When P63/mmc Mg(10-11) on P41212 Ti5Si4(100), fit 3 is calculated with r2SCAN+rVV10, the W_sep is 2.13 J m⁻², the smallest cross-interface atomic separation is 2.61 Å and the contact potential across the interface is -0.0156 eV. When aluminum (111) on a KPrTe₂ (101̄4) substrate is calculated with r2SCAN+rVV10 (remark: this method failed a lab check: work of separation), the W_sep is 0.588 J m⁻². We ran r2SCAN+rVV10 on indium (110) on a bismuth silicon oxide (100) substrate (remark: this method failed a lab check: work of separation) and found that its W_sep is 0.803 J m⁻². We ran r2SCAN+rVV10 on nickel (111) on a Hf-terminated strontium hafnate (101) (orthorhombic perovskite structure) substrate (remark: this method failed a lab check: a work of adhesion's change between two substrates) and found that its W_sep is 1.62 J m⁻², its work of adhesion Wad (at most 2γ_metal) is 1.62 J m⁻² and its wetting angle is 110 °. When calcium iodide (0001) on a cubic zinc sulfide (110) substrate is calculated with r2SCAN+rVV10, the W_sep is 0.197 J m⁻², the smallest cross-interface atomic separation is 3.75 Å and the interfacial dipole is -0.256 eV. We ran r2SCAN+rVV10 on Fm-3m NaCl(100) on I-42d CuGaS2(110), fit 2 and found that its W_sep is 0.318 J m⁻², its smallest cross-interface atomic separation is 2.44 Å and its interfacial dipole is -1.35 eV. When Ti₃AlN (110) on a RbErS₂ (101̄4) substrate is calculated with r2SCAN+rVV10 (remark: this method failed a lab check: work of separation), the W_sep is 1.81 J m⁻². We ran r2SCAN+rVV10 on P-3m1 Ti2O(0001) on P-3m1 AgScSe2(0001) (remark: this method failed a lab check: work of separation) and found that its W_sep is 1.80 J m⁻². When P21/m HfSe3(10-1) on F-43m CdS(110) is calculated with r2SCAN+rVV10, the W_sep is 0.373 J m⁻², the smallest cross-interface atomic separation is 2.75 Å and the interfacial dipole is -0.0349 eV. When Bi₂Te₂Se (0001) on a xenon (111) substrate is calculated with r2SCAN+rVV10, the W_sep is 0.162 J m⁻², the smallest cross-interface atomic separation is 4.35 Å and the interfacial dipole is 0.128 eV. We ran r2SCAN+rVV10 on Fd-3m MgAl2O4(110) on P4mm BaTiO3(110) and found that its W_sep is 2.73 J m⁻², its smallest cross-interface atomic separation is 1.83 Å and its interfacial dipole is 0.524 eV. We ran r2SCAN+rVV10 on PdCu₃ (100) on a BST50 (110) [perovskite (100)] substrate (remark: this method failed a lab check: work of separation) and found that its W_sep is 1.41 J m⁻².